Calculated properties

compound  method  energy per atom referenced to the R3m structure [meV/atom]
β-silicon carbide  GGA-PBEsol  0.91